Calculated properties

Si diffusion along the Σ = 9 (114)[1-10] symmetric tilt boundary in body-centered cubic Mo / RPBE (remark: the same calculation in r2SCAN missed its lab check) / energy of substitutional Si above the most favourable Si configuration there 0.00 eV / substitutional silicon–molybdenum vacancy pair energy relative to the most stable silicon state there 1.46 eV / relative energy of the Si interstitial or interstitialcy, referenced to the most stable Si state there 0.83 eV